Computed values

Sc3BC3 (P4/mmm), (110) surface, 11.7 Å film / DFT-PBEsol / DOS within ~0.2 eV of E_F 0.288 states/eV per atom
FeCo3Ni12 (Amm2) / HISS / largest local spin magnetic moment μ_spin 3.421 Bohr magnetons
MoS2Cl3 (P21/c), neutral antisite molybdenum on the chlorine sublattice (Mo_Cl) (site 3 of 3), 24-atom cell / PBEsol+DMFT / maximum long-time d-shell magnetic moment in the paramagnetic phase 1.025 Bohr magnetons / largest instantaneous d-shell magnetic moment 1.846 Bohr magnetons
Ca3Cu7Mg2 (R-3m) / MACE-MPA-0 (machine-learned potential) / shear modulus (VRH average) 22.16 GPa / E_Hill 58.70 GPa / c11 89.88 GPa / c12 39.80 GPa / c13 34.82 GPa / c33 104.1 GPa